Calculated properties

According to SCAN, AgBi2SbSn2 (P-6m2) (remark: doubtful: it includes the strain energy of another functional's geometry) has an energy of formation of 0.2 eV per atom.

At the PBE level, ordered Sc0.75In0.25N (R-3m) shows a computed band gap of 0.7 eV.

According to r2SCAN, Ga2BP3 (P3m1) has an elastic constant C13 of 51.27 GPa, an elastic constant C33 of 250.3 GPa, an elastic constant C44 of 61.87 GPa, a Poisson's ratio (Hill average) of 0.236, a Vickers hardness (empirical estimate) of 10.10 GPa and a longitudinal speed of sound in a polycrystal of 7.118 km/s.

According to optB88-vdW, Mo2NbReSe8 (Imm2) has a lowest optical phonon at the zone centre (negative if imaginary) of 20.16 cm⁻¹.

At the PBEsol level, ordered K0.4Na0.6I (I4/mmm) shows an elastic constant C13 of 5.36 GPa, an elastic constant C33 of 33.65 GPa, an elastic constant C44 of 4.82 GPa, a Poisson's ratio (Hill average) of 0.280, a longitudinal speed of sound in a polycrystal of 2.628 km/s and a transverse speed of sound in a polycrystal of 1.453 km/s.

At the PBEsol level, B2 AuGd shows a mean Fermi velocity of 5.092 10⁵ m/s and a largest spin moment on one atom of 6.971 μB.

When NbC (Fm-3m) is measured, the Young's modulus is 580 GPa. When NbC (cubic, Fm-3m) is measured, the shear modulus is 200 GPa (293 K). When NbC (fcc, Fm-3m) is measured, the Poisson's ratio is 0.21. At the SevenNet-0 (machine-learned potential) level, NbC (columbium carbide) (F-43m) shows a shear modulus (Hill average) of 39.26 GPa, a Young's modulus (Hill average) of 110.8 GPa, an elastic constant C11 of 261.1 GPa, an elastic constant C12 of 180.8 GPa, an elastic constant C44 of 38.69 GPa and a Poisson's ratio (Hill average) of 0.411.

According to PBEsol, GaIn3PSb3 (Pmm2) has a volume of 31 Å³ per atom.

At the LDA level, AlInO6Sc2 (R3) (remark: doubtful) shows a hole mass (harmonic mean over directions) of 1.837 m_e.

At the PBEsol level, InGa5P3As3 (P3m1) (at 4.5 GPa) shows a hole mass (harmonic mean over directions) of 0.145 m_e.

According to rev-vdW-DF2, SbGaSe2Te (P3m1) has a volume of 26 Å³ per atom.

According to PBE, MgCd2S3 (P63mc) (at 4.5 GPa) has a computed band gap of 1.8 eV.

At the rev-vdW-DF2 level, Br4MnZn (P2/m) shows an energy of formation of -1.0 eV per atom.

At the r2SCAN level, CrMn2Si (Fm-3m) shows a density of states within about 0.2 eV of the Fermi level of 0.593 states/eV per atom and a mean Fermi velocity of 2.440 10⁵ m/s.

According to HSE06, AsBIn2P2 (P3m1) has a computed band gap of 0.0 eV.

According to rev-vdW-DF2, beta-silicon(IV) bromide has a hole mass (harmonic mean over directions) of 2.668 m_e.